{"formula": "Y3NiAl3Ge2 (yttrium nickel aluminum germanide)", "sg": "P-62m, no. 189", "case": "r²SCAN geometry", "xc": "r2SCAN+SOC", "ρ₀λ product along a (constant mean free path approximation) [×10⁻¹⁶ Ω m²]": 19.4, "product of bulk resistivity and electron mean free path for current along c, with constant mean free path [×10⁻¹⁶ Ω m²]": 30.7, "resistivity × mean free path (constant MFP, based on direction-averaged conductivity) [×10⁻¹⁶ Ω m²]": 22.1}
{"formula": "Hf-Au-Al compound Hf3Au2Al", "sg": "Fd-3m, no. 227", "case": "r²SCAN geometry", "xc": "r2SCAN+SOC", "ρ₀ × λ, isotropic constant electron mean free path [×10⁻¹⁶ Ω m²]": 35.1}
{"formula": "YSi2", "sg": "P6/mmm", "case": "r2SCAN structure", "xc": "PBEsol", "remark": "the lattice has imaginary phonons at 295 K in one or more functionals", "ρ₀λ product along a (constant mean free path approximation) [×10⁻¹⁶ Ω m²]": 6.78, "product of bulk resistivity and electron mean free path for current along c, with constant mean free path [×10⁻¹⁶ Ω m²]": 12.2, "resistivity × mean free path (constant MFP, based on direction-averaged conductivity) [×10⁻¹⁶ Ω m²]": 7.95}
{"formula": "orthorhombic PtSi", "sg": "Pnma, no. 62", "xc": "HSE06", "remark": "not checked against measurements; the lattice has imaginary phonons at 295 K in one or more functionals", "ρ₀λ product along a (constant mean free path approximation) [×10⁻¹⁶ Ω m²]": 15.3, "resistivity–mean free path product for transport along b, constant-λ approximation [×10⁻¹⁶ Ω m²]": 16.8, "product of bulk resistivity and electron mean free path for current along c, with constant mean free path [×10⁻¹⁶ Ω m²]": 18.9, "product of bulk resistivity and electron mean free path, averaged over current directions, with constant mean free path [×10⁻¹⁶ Ω m²]": 16.9}
{"formula": "Sc3TlB (scandium thallium boride)", "sg": "Pm-3m, no. 221", "case": "r²SCAN geometry", "xc": "LAK", "ρ₀ × λ, isotropic constant electron mean free path [×10⁻¹⁶ Ω m²]": 18.7}
{"formula": "BaPd2P2 (barium palladium phosphide)", "sg": "P4/mmm, no. 123", "case": "r²SCAN geometry", "xc": "r2SCAN", "ρ₀λ product along a (constant mean free path approximation) [×10⁻¹⁶ Ω m²]": 18.4, "product of bulk resistivity and electron mean free path for current along c, with constant mean free path [×10⁻¹⁶ Ω m²]": 37.5, "resistivity × mean free path (constant MFP, based on direction-averaged conductivity) [×10⁻¹⁶ Ω m²]": 22.2}
{"formula": "Zr5Pd9P7 (zirconium palladium phosphide)", "sg": "Amm2, no. 38", "case": "structure optimized with r2SCAN, axes chosen so that b > c > a", "xc": "r2SCAN", "ρ₀λ product along a (constant mean free path approximation) [×10⁻¹⁶ Ω m²]": 51.7, "resistivity–mean free path product for transport along b, constant-λ approximation [×10⁻¹⁶ Ω m²]": 78.5, "product of bulk resistivity and electron mean free path for current along c, with constant mean free path [×10⁻¹⁶ Ω m²]": 43.3, "resistivity × mean free path (constant MFP, based on direction-averaged conductivity) [×10⁻¹⁶ Ω m²]": 54.4}
{"formula": "ZrNi2Si2", "sg": "I4/mmm", "case": "r2SCAN structure", "xc": "PBEsol", "ρ₀λ product along a (constant mean free path approximation) [×10⁻¹⁶ Ω m²]": 11.5, "product of bulk resistivity and electron mean free path for current along c, with constant mean free path [×10⁻¹⁶ Ω m²]": 7.27, "resistivity × mean free path (constant MFP, based on direction-averaged conductivity) [×10⁻¹⁶ Ω m²]": 9.64}
{"formula": "hcp Sr", "sg": "P63/mmc", "case": "r2SCAN structure", "xc": "r2SCAN", "ρ₀λ product along a (constant mean free path approximation) [×10⁻¹⁶ Ω m²]": 35.4, "product of bulk resistivity and electron mean free path for current along c, with constant mean free path [×10⁻¹⁶ Ω m²]": 19.5, "resistivity × mean free path (constant MFP, based on direction-averaged conductivity) [×10⁻¹⁶ Ω m²]": 27.8}
{"formula": "hexagonal ZrRuAs", "case": "r²SCAN geometry", "xc": "r2SCAN+SOC", "ρ₀λ product along a (constant mean free path approximation) [×10⁻¹⁶ Ω m²]": 35.8, "product of bulk resistivity and electron mean free path for current along c, with constant mean free path [×10⁻¹⁶ Ω m²]": 8.00, "resistivity × mean free path (constant MFP, based on direction-averaged conductivity) [×10⁻¹⁶ Ω m²]": 16.6}
{"formula": "ThCr2Si2-type ScCo2Si2", "xc": "r2SCAN+SOC", "remark": "not checked against measurements", "ρ₀λ product along a (constant mean free path approximation) [×10⁻¹⁶ Ω m²]": 17.9, "product of bulk resistivity and electron mean free path for current along c, with constant mean free path [×10⁻¹⁶ Ω m²]": 10.5, "product of bulk resistivity and electron mean free path, averaged over current directions, with constant mean free path [×10⁻¹⁶ Ω m²]": 14.5}
{"formula": "Ni2ZnGe (nickel zinc germanide)", "sg": "Fm-3m, no. 225", "xc": "TASK", "remark": "not checked against measurements", "ρ₀ × λ, isotropic constant electron mean free path [×10⁻¹⁶ Ω m²]": 7.18}
{"formula": "Y-Mg-Zn compound YMgZn", "sg": "P-62m, no. 189", "case": "r²SCAN geometry", "xc": "r2SCAN", "ρ₀λ product along a (constant mean free path approximation) [×10⁻¹⁶ Ω m²]": 27.3, "product of bulk resistivity and electron mean free path for current along c, with constant mean free path [×10⁻¹⁶ Ω m²]": 9.30, "resistivity × mean free path (constant MFP, based on direction-averaged conductivity) [×10⁻¹⁶ Ω m²]": 16.6}
{"formula": "CaSb2 (calcium antimonide)", "sg": "P2_1/m, no. 11", "case": "geometry optimized at the r²SCAN level, axis convention b < a < c", "xc": "HSE06", "remark": "without dispersion, so weakly bound layers or chains may lie too far apart", "resistivity × mean free path (constant MFP, based on direction-averaged conductivity) [×10⁻¹⁶ Ω m²]": 87.4}
{"formula": "Ba-Ga-Al compound Ba3Ga2Al3", "sg": "P6_3/mmc, no. 194", "case": "r²SCAN geometry", "xc": "r2SCAN+SOC", "ρ₀λ product along a (constant mean free path approximation) [×10⁻¹⁶ Ω m²]": 32.1, "product of bulk resistivity and electron mean free path for current along c, with constant mean free path [×10⁻¹⁶ Ω m²]": 29.6, "resistivity × mean free path (constant MFP, based on direction-averaged conductivity) [×10⁻¹⁶ Ω m²]": 31.2}
{"formula": "GeP3", "sg": "R-3m, no. 166", "case": "r²SCAN geometry", "xc": "LAK", "ρ₀λ product along a (constant mean free path approximation) [×10⁻¹⁶ Ω m²]": 27.5, "product of bulk resistivity and electron mean free path for current along c, with constant mean free path [×10⁻¹⁶ Ω m²]": 16.5, "resistivity × mean free path (constant MFP, based on direction-averaged conductivity) [×10⁻¹⁶ Ω m²]": 22.5}
{"formula": "EuGe2-type SrGe2", "case": "r²SCAN geometry", "xc": "r2SCAN", "ρ₀λ product along a (constant mean free path approximation) [×10⁻¹⁶ Ω m²]": 85.0, "product of bulk resistivity and electron mean free path for current along c, with constant mean free path [×10⁻¹⁶ Ω m²]": 244, "resistivity × mean free path (constant MFP, based on direction-averaged conductivity) [×10⁻¹⁶ Ω m²]": 109}